Calculated properties

Formula  System  Method  Remark  Gibbs free energy barrier at 25 °C (largest rise from the reactants or any preceding minimum) [kJ/mol]
aqueous Sc-N scission with H₃PO₄ as the etching species (ScF₂(H₂O)-NHSc(OH)₂(H₂O) cluster for ScN)  microsolvated by 3 additional H2O, etchant at 1 M, associative route (new group binds the metal first), not the lowest identified  ωB97M-V/C-PCM//B3LYP-D4  this method missed its lab check; the metal has fewer neighbors than in many solids, so may react far more easily than its film; the metal may hold too few waters; ωB97M-V's barriers on metals are below measured ones; forms with a further bridge, which can be much lower, were left out  64.2